Simulation summary

rev-vdW-DF2 predicts that the band of the bend of SiH bonded to Cl and two Si (the higher in wavenumber of 2 such; one mode per cell) at the reacting site before the step Cl* + H* → HCl(g) (with both atoms from the first of two neighbouring top atoms that aren't dimerised (SiH-Cl and SiH-H); each site atom also has an outer H) on otherwise hydrogen-saturated 2×1 silicon (001) surface (2.4 nm² cell) (remark: not checked against measurements) has an IR intensity per cell with the field normal to the surface of 15 km/mol.
GGA-PBEsol gives the band of the rock of CH3 bonded to Si (the highest in wavenumber of 3 such; 2 modes per cell) at the reacting site after the step O-H* + O-SiMe2(NMe2)* → (O)2SiMe2* + HNMe2 (earlier: SiMe2(NMe2)2 binds at O-H and loses NMe2 as HNMe2) on a-SiO2 surface at a coverage of 4.1 OH/nm² (1.5 nm² cell) (remark: not checked against measurements; one small patch, and a learned potential made the glass; the product may have lower forms) an IR intensity per cell with the field normal to the surface of 4.3 km/mol.